First-principles data

Formula	Space group	System	Method	Remark	Result
Li5Ir4F	P6_3/mmc	-	r²SCAN+rVV10	-	magnetic moment 0.00 μB/atom
Cs2Ni2W3O12	P2_13	temperature: 300	Boltzmann equation in r²SCAN+U	without scattering by spins	mean lattice thermal conductivity at 300 K by the Boltzmann equation in r2SCAN+U 0.77 W/(m K); lattice thermal conductivity in its worst direction at 300 K by the Boltzmann equation in r2SCAN+U 0.77 W/(m K); ratio of the best direction's lattice thermal conductivity to the worst's at 300 K by the Boltzmann equation in r2SCAN+U 1.00
Tl3AsSe3(21-31) surface	R3m	-	r²SCAN+rVV10	-	surface energy 0.37 J/m2
Zn2InPSe2	P3m1	-	r²SCAN+rVV10, from the elastic constants	-	longitudinal sound speed of a polycrystal 4.59 km/s; shear sound speed of a polycrystal 2.43 km/s; Debye temperature from the elastic constants 279 K
CsKIn2Sb8	P2	temperature: 600, bands: hse06, carriers: electrons, doping: 19	perturbation theory (r²SCAN)	-	electronic permittivity, as AMSET was given it 10.7
Mg2CdV2O8	P2_1/c	-	r²SCAN	-	density 3.47 g/cm³; energy above competing phases 27 meV/atom; cohesive energy 5.36 eV/atom
LiGe3N4	Imm2	-	r²SCAN+rVV10	-	formation energy -0.29 eV/atom
SbSe	R-3m	-	rev-vdW-DF2	-	magnetic moment 0.00 μB/atom